Computed values

* γ-Ge3N4 (Fd-3m): DFT (r2SCAN) calculated E_g 2.66 eV
* Zr3WSi2 (zirconium tungsten silicide) (Fmm2, orthorhombic): HSE12s calculated E_g 0.00 eV
* SOCl2 (P21/m): HSE06+D3(BJ) calculated E_g 4.77 eV
* MoNi2Al intermetallic (P4/mmm, tetragonal), shear strain of +3% between the [110] and [001] directions: hybrid DFT (HSE06) calculated E_g 0.00 eV
* ZnPSe3 (R-3, rhombohedral): GW (G0W0 from r2SCAN) calculated E_g 2.49 eV
* Ga2AlAsSb2 (I-4m2, tetragonal), -3% [110] uniaxial strain, lateral dimensions fixed: hybrid DFT (HSE06) calculated E_g 0.00 eV
* AlGe2Sb (I-42d, tetragonal), lattice parameters set to GaGe2Sb values: hybrid DFT (HSE06) calculated E_g 0.80 eV
* HfTi2S3 (hafnium titanium sulfide) (P-62c, hexagonal): hybrid DFT (HSE06) calculated E_g 0.00 eV